Computed values

Calculations on a (001) surface slab of NbRh (ca. 11 Å thick, outermost niobium exchanged for vanadium) with PBEsol yield a D(E) averaged from about 0.2 eV below to about 0.2 eV above EF of 1.017 states/eV per atom, a DOS spin polarization near EF of -1.82 % and a maximum site-projected spin moment of 1.324 Bohr magnetons.